{"compound": "bare monoclinic HfO2(001)", "system": "F atom (in C4F4; bonded to C; F-C 1.34 Å; one of 2 alike) of reacted hexafluorobutadiene (split into C4F4 (on Hf and O) and 2 × F (on Hf)), coverage 0.95 per nm²", "method": "r2SCAN+rVV10", "remark": "the surface is metastable, as it has a lower form; other products may be lower", "z − z(top heavy atom of the adsorbate-free surface) [Å]": 2.8}